Task: estimate the HSE result for BaCoGe2Pb (No. 107).
Answer: formation energy -0.1 eV/atom

Task: estimate the PET-OMat-S (machine-learned potential) result for Hf5MnRh4 (No. 123).
Answer: formation energy -0.7 eV/atom

Q: What does GGA-PBEsol give for BaIrO6Rh (No. 149)?
A: The formation energy is -1.4 eV/atom.

Task: estimate the DFT-LDA result for BiGeTe2Zr2 (No. 115).
Answer: formation energy -0.7 eV/atom

Q: What does r2SCAN-L give for ScPtCo2 (P4/mmm)?
A: The formation energy is -0.5 eV/atom.

Task: estimate the GGA-PBEsol result for Br6GaY (No. 225).
Answer: formation energy -1.3 eV/atom

Task: estimate the vdW-DF2 result for Fe4Hf3In (No. 166).
Answer: formation energy -0.2 eV/atom

Q: What does rMS-RPBEl give for WTe3Se8 (R-3m) (remark: doubtful: it includes the strain energy of another functional's geometry)?
A: The formation energy is 0.0 eV/atom.

Task: estimate the N12 result for Pb3SeTe5Zn3 (No. 8) (remark: doubtful: it includes the strain energy of another functional's geometry).
Answer: formation energy -0.3 eV/atom

Task: estimate the SCAN result for AgLa3Mg3Pt2 (No. 189) (remark: doubtful: it includes the strain energy of another functional's geometry).
Answer: formation energy -0.9 eV/atom

Task: estimate the mBEEF result for GeLa6Pb2 (No. 38) (remark: doubtful: it includes the strain energy of another functional's geometry).
Answer: formation energy -0.7 eV/atom

Q: What does GGA-PBEsol give for Fe2NiSn3 (Cmmm)?
A: The formation energy is -0.1 eV/atom.

Task: estimate the HSE result for CuIr3Pt4 (No. 123).
Answer: formation energy 0.1 eV/atom

Q: What does r²SCAN give for AlAs4BGa4Sb2 (No. 8)?
A: The formation energy is -0.3 eV/atom.

Q: What does GGA-PBEsol give for AsAuF4 (No. 31)?
A: The formation energy is -1.4 eV/atom.

Task: estimate the WC result for CaNi2Sb2 (No. 129) (remark: doubtful: it includes the strain energy of another functional's geometry).
Answer: formation energy -0.5 eV/atom